| Compound | Functional | Hirshfeld charge on Ti in the product [e] | Hirshfeld charge on Si in the product [e] |
|---|---|---|---|
| the gas-phase insertion TiBr4 + SiCl2 → Ti(SiBrCl2)Br3 | ωB97X-D3(BJ) | 0.26 | 0.18 |